We ran r²SCAN on Nb3Zn (Pm-3m) and found that its heat of formation is 0.01 eV atom⁻¹.

When AuPdMn2 (Pmmm, no. 47) is calculated with r²SCAN, the heat of formation is -0.41 eV atom⁻¹.

When Co2La3 (R-3c, no. 167) is calculated with r²SCAN, the heat of formation is 0.09 eV atom⁻¹.

We ran r²SCAN+U+rVV10 on MnBa2Br6 (P21/c, no. 14) and found that its heat of formation is -2.12 eV atom⁻¹.

We ran r²SCAN+rVV10 on Y4TeSe3 (P63/mmc, no. 194) and found that its heat of formation is -1.94 eV atom⁻¹.

When RhCuZn3 (Cmcm) is calculated with r²SCAN, the heat of formation is -0.26 eV atom⁻¹.

When Sc2CoRhGa4 (Amm2) is calculated with r²SCAN, the heat of formation is -0.65 eV atom⁻¹.

When VLiPO4 (Cmcm, no. 63) is calculated with r²SCAN+U, the heat of formation is -2.55 eV atom⁻¹.

When Cu3Pt4Mg2 (C2/m, no. 12) is calculated with r²SCAN, the heat of formation is -0.46 eV atom⁻¹.

We ran r²SCAN on LaCoGa4 (Cmcm) and found that its heat of formation is -0.48 eV atom⁻¹.

We ran r²SCAN on MgMn2C (P63/mmc) and found that its heat of formation is 0.00 eV atom⁻¹.

When CaMnAs2 (Fmm2) is calculated with r²SCAN, the heat of formation is -0.90 eV atom⁻¹.